Calculated properties

hexagonal vanadium aluminium carbide (space group P6$_{3}$/mmc, No. 194), O bound to the C vacancy by PBEsol on rescaled r2SCAN geometries (remark: not checked against measurements) → common logarithm of the vacancy content per matrix atom that puts half of the O in O–vacancy complexes at 100 °C -20.9, common logarithm of the vacancy content per matrix atom that puts half of the O in O–vacancy complexes at 400 °C -11.9, common logarithm of the vacancy content per matrix atom that puts half of the O in O–vacancy complexes at 800 °C -7.7
cubic zirconium(IV) carbide (space group Fm$\bar{3}$m, No. 225), O bound to the Zr vacancy by RPBE on rescaled r2SCAN geometries (remark: not checked against measurements; the lone vacancy reconstructs, with host C displaced off the lattice sites) → common logarithm of the vacancy content per matrix atom that puts half of the O in O–vacancy complexes at 100 °C -53.9, common logarithm of the vacancy content per matrix atom that puts half of the O in O–vacancy complexes at 400 °C -29.5, common logarithm of the vacancy content per matrix atom that puts half of the O in O–vacancy complexes at 800 °C -18.2